Simulation summary

[PBEsol on r2SCAN+rVV10 geometries] (0001) slab in vacuum with 7 cation layers cleaved from bulk wurtzite ZnO (space group P6_3mc), 2×2 slab, 2 OH⁻ on the positive face and 2 H⁺ on the negative face, 1 Ca on the Zn sublattice per 36 Å² cell, in the outermost cation layer next to the H⁺-covered face (remark: not checked against measurements): solution energy (taking up rock-salt CaO and giving off wurtzite ZnO) = 0.492 eV per Ca
[ωB97X-D3(BJ)] gas-phase reaction MoCp2 + cyclo[NHSiH2NHSiH2] → MoH(cyclo[NSiH2NHSiH2])Cp2, second reactant: a molecular model of a silazane ring of two Si; surface modeled: silicon nitride: Hirshfeld charge at the Mo center of the product = 0.50 e
[r2SCAN+rVV10] TaN/o-Hf0.5Zr0.5O2/TaN stack in short circuit ((001)-oriented Pca2_1 film, Ta-terminated (111) electrodes), 8 cation planes thick, ordered alloy, rock-salt TaN strained to fit the film, abrupt single-domain model, polarization counted from cubic fluorite, with 1/2 O removed and 1/2 F added for each outermost cation at its top interface, polarized away from the top interface, planes counted from the interface that the polarization points away from (remark: not checked against measurements): LDOS at EF (cation plane 1) = 0.17 per eV per cation, LDOS at EF (cation plane 2) = 0.012 per eV per cation, LDOS at EF (cation plane 3) = 0.00054 per eV per cation, LDOS at EF (cation plane 4) = 6e-05 per eV per cation, LDOS at EF (cation plane 5) = 5.3e-05 per eV per cation, LDOS at EF (cation plane 6) = 0.00071 per eV per cation
[r2SCAN+rVV10] zinc-blende-type AlN alloyed with Zn and Ge at cation fractions of 4.17% and 4.17%, respectively, fully relaxed, single Al44Zn2Ge2N48 SQS: mean Bader charge on Al atoms = 2.49 e, mean Bader charge on Ge atoms = 2.04 e, mean Bader charge on Zn atoms = 1.07 e, mean Bader charge on N atoms = -2.42 e
[G0W0 from r2SCAN + r2SCAN+rVV10 relaxation energies] stibnite Sb2S3 [Pnma, No. 62], W interstitial (remark: a lower state may be missing; spin-orbit coupling matters here, and is left out; less sure for a partly filled d or f shell; an unsure finite-size correction; not converged with the cell's size; not checked against measurements): trap level Et − Ev (+6/+5) = 0.85 eV
[G0W0 from r2SCAN + r2SCAN+rVV10 relaxation energies] zinc-blende CdTe [F-43m], interstitial Pt (remark: a lower state may be missing; spin-orbit coupling matters here, and is left out; less sure for a partly filled d or f shell; not converged with the cell's size; not checked against measurements): trap level Et − Ev (+1/0) = 0.53 eV
[DFT (r2SCAN)] RuSi [Pm-3m, No. 221], vacancy-mediated Li diffusion, at a Si lattice site with a paired Si vacancy, rich limits bounded by the pure elements or by spontaneously forming vacancies, no competing compounds included (remark: this method missed its lab check; may not be converged with the cell's size; diffusion in real samples may be far faster): activation energy for diffusion including vacancy formation in the ruthenium-rich limit = 2.72 eV, activation energy for diffusion including vacancy formation in the silicon-rich limit = 2.99 eV
[LAK on r2SCAN geometries] amorphous In-Ga-Zn oxide (In:Ga:Zn = 5:1:6), Zn atom (neighbours O at 1.99, 1.99, 2.12 and 2.41 Å; H at 1.69 Å; nearest metal In at 2.97 Å; 1.69 Å from the defect) at interstitial H (charge -1; as H on metal; nearest metals Zn at 1.7 Å, Zn at 1.9 Å, In at 2.3 Å, Zn at 2.5 Å and Zn at 3.1 Å) (remark: such values missed their lab check; a learned potential made the glass; usually not the lowest form at this charge; includes a lasting rearrangement of the glass): ⁶⁷Zn quadrupolar coupling constant C_Q = 22.5 MHz, asymmetry ηQ of the quadrupole coupling tensor = 0.81
[optB88-vdW//rev-vdW-DF2] the reaction C2H5* → CH3CH* + H* on Ir(100) (remark: not checked against measurements): reaction energy at infinite separation of the adsorbed species = -0.41 eV
[r2SCAN on HSE06 geometries] monoclinic HfO2 [P21/c, No. 14], complex formed by an O monovacancy and Sr on the Hf site, charge +1, spin 1/2, on the O site with 3 Hf at a mean 2.08 Å, about C1 symmetry, nucleus: Hf with 7 O at 2.05 to 2.19 Å, 2.06 Å from the atom with the most spin (remark: this charge is never the stable one; the isotropic part lacks core polarization): Hf-177 isotropic HFCC = -24.6 MHz, axial part (A∥ − A_iso)/2 of the ¹⁷⁷Hf hyperfine tensor = 0.58 MHz
[DFT (PBEsol)] Ni [Fm-3m], B step (close-packed, with a triangular microfacet) on the (111) surface, unreconstructed, one layer high, from the vicinal (221) surface with terraces 7.1 Å wide, for the Ni atom with 7 neighbours within 2.94 Å: outward displacement from the bulk position normal to the vicinal surface = -0.12 Å, average relative bond-length change Δd/d_bulk = -1.9 %, centroid of the occupied d-projected DOS with respect to EF = -1.69 eV, on-site magnetic moment m = 0.74 μB
[DFT (r2SCAN)] near-interface V_Ga at HfO2/GaN(0001), interface 2: N-polar GaN(000-1) against HfO2, site 1.6 Å into GaN with 4 N neighbours (remark: one site in one model; includes a wider rearrangement of the stack; not converged with the cell's size; the same calculation in HSE06 missed its lab check): trap energy ET − EV for the +2/+1 transition, with respect to the GaN valence band = 0.95 eV, trap energy ET − EV for the +1/0 transition, with respect to the GaN valence band = 1.34 eV, trap energy ET − EV for the 0/-1 transition, with respect to the GaN valence band = 1.84 eV, trap energy ET − EV for the -1/-3 transition, with respect to the GaN valence band = 1.76 eV
[r2SCAN on PBEsol geometries] Al2La [Fd-3m, No. 227], chemical (antisite) disorder, S_LRO = 0.01, versus 1 for the ordered crystal and 0 for random site occupancy (remark: the lattice partly rebuilt itself on relaxing; a cell changed shape, which a film might not allow; not fully relaxed): density of states at the Fermi level = 0.56 states/(eV atom), energy per atom relative to the perfect crystal = 0.255 eV atom⁻¹
[r2SCAN+rVV10] polar orthorhombic (Pca21) Hf0.5Zr0.5O2 with Sr on 6.25% of the cation sites and Nb on 12.5% of the cation sites, stress-free, one quasi-random Hf13Zr13Nb4Sr2O64 cell, uniform polarization reversal with oxygen crossing the cation planes, through Pbcm: mean anion travel with respect to the cation sublattice = 0.762 Å, path-averaged effective charge of an anion = -2.01 e
[DFT (r2SCAN)] silicon volume diffusion in crystalline fcc rhodium (remark: this method missed its lab check): Si_Rh–V_Rh pair migration barrier = 1.15 eV
[rev-vdW-DF2] Al at the coincidence interface of Ru(0001) with two sheets of graphene, one solute atom per 0.82 nm², matched at 13:16 surface cells, rotated by 13.9°, graphene strained by -1% and -1% (remark: the same calculation in r2SCAN missed its lab check; an idealized interface, with no sites tried inside the graphene): change in work of separation per solute atom (Rice-Wang model, solute left on the graphene surface, negative for embrittlement) = 3.78 eV
[HSE06 on r2SCAN geometries] amorphous InGaZnO_x (In/Ga/Zn molar ratio 5/1/3), O atom (bonded to 3 In and 1 Zn at 2.14 to 2.19 Å), melt-quench model no. 6, without defects (remark: such values missed their lab check; a learned potential made the glass): C_Q(¹⁷O) = -2.81 MHz
[RPBE-D3//r2SCAN+rVV10] BF3 precursor or reactant on an unpassivated β-Si3N4(0001) surface, adsorbed without dissociation, 0.67/nm² (remark: not checked against measurements; the surface is metastable, as it has a lower form; at best metastable, as a reacted form is lower in r2SCAN+rVV10): adsorption energy, negative when adsorption is favourable = -0.30 eV
[r2SCAN+rVV10] low-cristobalite SiO2(101) carrying 4.9 single (Q³) SiOH groups per 100 Å², reaction O-SiH2(NHtBu)* + N2O → O-SiH(NHtBu)(OH)* + N2 (oxidant's insertion; following O-H* + SiH2(NHtBu)2 → O-SiH2(NHtBu)* + tBuNH2; the grafted Si is bonded to one O of the surface), calculated in a cell of 1.63 square nanometers: TS bond length of the new Si-O bond = 2.25 Å, TS bond length of the new H-O bond = 1.52 Å, saddle-point distance R(Si···H) of the bond broken in the reaction = 1.55 Å, saddle-point distance R(O···N) of the bond broken in the reaction = 1.52 Å, lower bound for the imaginary frequency ν‡ at the saddle point = 998 cm⁻¹
[LAK on r2SCAN geometries] amorphous In-Zn-O with In:Zn = 1:1, O atom (bonded to 4 Zn; 3.34 Å from the defect) at an O vacancy with one H 2.2 Å away (charge -1; as H on metal; the missing O was bonded to 2 In and 1 Zn; the metals nearest to the vacant site are Zn at 1.7 Å, In at 1.7 Å, In at 1.9 Å, Zn at 3.1 Å and Zn at 3.5 Å) (remark: such values missed their lab check; a learned potential made the glass; it may ionize in a larger cell; metals trap two of the electrons, and in HSE06 such forms are almost never as stable as charge +1): C_Q(¹⁷O) = 1.56 MHz
[HSE06 on r2SCAN geometries] amorphous Ga-Zn-O with Ga:Zn = 1:5, Zn atom (neighbours O at 1.86, 1.98, 2.05 and 2.12 Å; nearest metal Ga at 2.50 Å; 2.67 Å from the defect) at an O vacancy (charge +2; the missing O was bonded to 1 Ga and 2 Zn; nearest metals Zn at 2.0 Å, Zn at 2.7 Å, Ga at 2.7 Å, Zn at 2.8 Å and Zn at 3.0 Å) (remark: such values missed their lab check; a learned potential made the glass; includes a lasting rearrangement of the glass): ⁶⁷Zn quadrupolar coupling constant C_Q = -33.6 MHz, asymmetry ηQ of the quadrupole coupling tensor = 0.36
[r2SCAN+rVV10] hydroxylated anatase TiO2(001), with 4.7 terminal OH per nm², N atom (bonded to 2 H and C, and to Ti of the surface) of intact adsorbed aniline, coverage 0.78 per nm² (remark: the real surface's full reconstruction is left out): N–H bond length = 1.01 Å, N–C bond length = 1.43 Å, adsorbate–substrate bond distance d(N–Ti) = 2.30 Å, z coordinate relative to the highest non-hydrogen atom of the slab without adsorbate = 0.7 Å
[DFT (PBEsol)] ScAl [Pm-3m, No. 221], chemical (antisite) disorder, long-range order parameter S = 0.00 (S = 1 fully ordered, S = 0 fully random), ferromagnetic starting moments (remark: the lattice partly rebuilt itself on relaxing; a cell changed shape, which a film might not allow; relaxed without spin): r.m.s. atomic displacement √⟨u²⟩ relative to the lattice sites = 0.76 Å, maximum principal strain across cells, referenced to the volume-matched perfect crystal, with an uncertainty of up to 2 percentage points = 4.5 %
[DFT (r2SCAN)] zinc-blende GaP, complex formed by O on the P site and N on the P site, charge -1, C1 symmetry, atom: the defect's N, with 4 Ga as neighbours (remark: the cell may be too small): ωE (stiffest axis, all other atoms clamped) = 511 cm⁻¹, single-atom vibrational frequency along the axis of intermediate stiffness with all other atoms frozen = 470 cm⁻¹, Einstein wavenumber along the softest principal axis (all other atoms fixed) = 432 cm⁻¹
[hybrid DFT (HSE06)] interstitial O near the interface of amorphous HfO2 on amorphous InGaZnO4, 4.5 Å into the amorphous InGaZnO4 from interface 2, bonded to 2 O at charge +2, bonded to 1 In + 2 Zn at charge -2 (remark: one site in one model; the glass itself may hold the carrier; the defect moves or rebonds away from this site; not converged with the cell's size; its depth differs with its charge; this method missed its lab check): ε(0/-2) − E_VBM, a-InGaZnO4 = 1.77 eV, energy from the 0/-2 transition level up to the amorphous InGaZnO4 CBM = 0.85 eV, ε(0/-2) − E_VBM, a-HfO2 = 1.22 eV, energy from the 0/-2 transition level up to the amorphous HfO2 CBM = 4.33 eV
[PBE0-D3(BJ)/SMD//B3LYP-D4] Ge–O rupture in Ge(GeH3)3–OGeH3 by HF in aqueous medium (cluster model, native GeOx), 3 added explicit waters, c(etchant) = 1 mol/L, along the associative path (remark: this method missed its lab check; the change with temperature is unreliable; rough, as its top isn't a saddle): log10 of the per-bond transition state theory rate in s⁻¹ at 80 °C in 1 M etchant = 0.7
[PBEsol (partly with r2SCAN force constants) + T-matrix and Boltzmann transport] alpha-Al2O3, S on the O site, charge state +4, off-site S (interstitial–vacancy-like), free-carrier scattering neglected, defect concentration 1×10²⁰ cm⁻³, directionally averaged (remark: the same calculation in r2SCAN missed its lab check on dopants that give free carriers; the defect's scattering is probably a little low): κL (300 K, boundary MFP 20 nm) = 8.85 W m-1 K-1, κL (300 K, boundary MFP 100 nm) = 12.9 W m-1 K-1, κL (300 K, boundary MFP 1000 nm) = 18.4 W m-1 K-1
[LAK with a full core hole on r2SCAN geometries] amorphous In-Ga-O with In:Ga = 1:5, O atom (neighbours Ga at 1.94 Å (which has 3 O), Ga at 1.94 Å (5 O), In at 2.12 Å (6 O); 3.54 Å from the defect) at an O vacancy (charge 0; the missing O was bonded to 3 Ga; nearest metals Ga at 1.9 Å, Ga at 2.2 Å, Ga at 2.4 Å, Ga at 2.6 Å and Ga at 3.9 Å), convolved with a 1 eV broadening function, energies calibrated on the observed peak of ZnO (remark: not checked against measurements; a learned potential made the glass): O K-edge XANES peak height (absolute cross section, peak 1 of 3) = 0.83 Mb, O K-edge XANES peak height (absolute cross section, 2nd of 3 peaks) = 0.74 Mb, O K-edge XAS peak height (absolute cross section, 3rd of 3 peaks) = 0.85 Mb
[DFT (r2SCAN)] amorphous In-Ga-O with In:Ga = 3:1, O atom (bonded to 2 In and 1 Ga; 1.56 Å from the defect) at interstitial H (charge -1; as a hydroxyl; nearest metals Ga at 2.7 Å, Ga at 2.7 Å, In at 2.8 Å, In at 2.8 Å and Ga at 3.2 Å) (remark: not checked against measurements; a learned potential made the glass; metals trap two of the electrons, and in HSE06 such forms are almost never as stable as charge +1; includes a lasting rearrangement of the glass; without the cell's charged background, about 0.2 eV higher per unit of positive charge; with the core hole its sign may differ): initial-state O 1s core-level binding energy shift relative to the O average in the defect-free film = 0.35 eV, initial-state contribution to the O 1s binding energy shift, referenced to the same atom with no defect present = 0.30 eV
[r2SCAN on r2SCAN+rVV10 geometries] Si(100)-(2×1) with every dimer capped by one OH and one H, the OH groups aligned on one side of the row, C atom (in a molecule with no bond to the surface; bonded to 2 H and 2 C; one of 4 alike) of intact adsorbed HexSH, surface coverage 0.85 nm⁻² (remark: the surface is metastable, as it has a lower form): net Bader charge of the carbon atom in the ground state = 0.05 e, net Bader charge of the core-ionized carbon atom, core-hole charge included = -1.05 e, Bader electron gain ΔN of the adsorbate in response to core ionization (overestimates the transferred charge) = 0.06, peak-to-peak variation of the initial-state carbon 1s shift among like atoms = 0.24 eV
[harmonic transition-state theory on r2SCAN+rVV10//rev-vdW-DF2] Si3H8* → SiH3SiH2* + SiH3* on Cl-precovered, Si-terminated CoSi2(111) (9.0 Cl/nm²), 1.12 nm² of surface per periodic cell (remark: the same calculation in rev-vdW-DF2 missed its lab check on clean surfaces' barriers; the surface itself rearranges; may include a further rebuilding of the surface; only an estimate, as no saddle converged): log10 of the forward rate constant in s⁻¹ at 200 °C = -15.9, log10 of the forward rate constant in s⁻¹ at 300 °C = -10.7, log10 of the forward rate constant in s⁻¹ at 400 °C = -7.1, log10(reaction probability per collision from the gas) at 300 °C, site blocking by the layer ignored = -24.1
[r2SCAN+rVV10] one Re atom on free-standing monolayer 1T-PtS2 with two S vacancies, one in each face and as close as they can be, at its deepest site (remark: a lower state that displaces an atom of the sheet isn't counted): distance from the sheet's mid-plane = 0.66 Å, Bader effective charge of Re, positive for electron loss = 1.17 e, local magnetic moment on the Re atom from Hirshfeld partitioning = 1.27 μB, net magnetic moment (spin) = 3 μB, shortest Re-S distance = 2.24 Å, shortest Re-Pt distance = 2.50 Å